{"formula": "monoclinic IrNi3Ge2Si2", "sg": "No. 6", "xc": "DFT-PBEsol", "volume [Å³/atom]": 13.1}
{"formula": "ZnGa2S2Se2", "sg": "Cmm2", "xc": "DFT-PBE", "formation energy [eV/atom]": -0.70}
{"formula": "monoclinic B2NSb", "sg": "No. 12", "xc": "rev-vdW-DF2", "remark": "doubtful: the cells may differ in a second way, such as a distortion that only some of them made, so their differences needn't come from the stated change", "volume [Å³/atom]": 12.9}
{"formula": "rhombohedral In3GaS6 (indium gallium sulfide)", "sg": "No. 146", "case": "+3% isotropic strain within the (0001) plane", "xc": "HSEsol", "theoretical band gap [eV]": 0.88}
{"formula": "hexagonal MoSSe", "sg": "No. 186", "xc": "optB88-vdW", "formation energy [eV/atom]": -0.86}
{"formula": "TiTa", "sg": "Cmmm", "case": "-1.2% uniaxial strain along [100]", "xc": "EAM (force field)", "remark": "without LO-TO splitting", "highest zone-center phonon frequency [cm-1]": 245}
{"formula": "tetragonal GeSi5", "sg": "No. 119", "xc": "GFN1-xTB (tight binding)", "volume [Å³/atom]": 22.3}
{"formula": "tetragonal K3Ta2NbO9 (potassium tantalum niobium oxide)", "sg": "No. 123", "xc": "DFT-PBE", "mean electron effective mass [m_e]": 0.39}
{"formula": "rhombohedral barium metatitanate", "observed": "BaTiO3 (P4mm): smallest direct gap 3.05 eV (298 K, optical absorption)", "xc": "DFT-PBE", "theoretical smallest direct gap [eV]": 3.221}
{"formula": "ZnSiN2", "sg": "P-6m2", "case": "at 8 GPa", "xc": "DFT (LDA)", "density of states within about 0.2 eV of the Fermi level [states/eV per atom]": 0.356, "mean Fermi velocity [10⁵ m/s]": 3.776}
{"formula": "tetragonal KScFe2O4 (potassium scandium iron oxide)", "sg": "No. 123", "xc": "PET-OMat-S (machine-learned potential)", "bulk modulus [GPa]": 72}
{"formula": "monoclinic HfPtS4 (hafnium platinum sulfide)", "sg": "No. 10", "case": "-1% isotropic strain within the (100) plane", "xc": "PBE+D3(BJ)", "lattice constant a [Å]": 5.672, "lattice constant b [Å]": 3.560, "lattice constant c [Å]": 5.824, "density [g/cm³]": 7.091, "mean distance to the nearest neighbour [Å]": 2.442, "shortest distance from S to its first shell of neighbours [Å]": 2.414}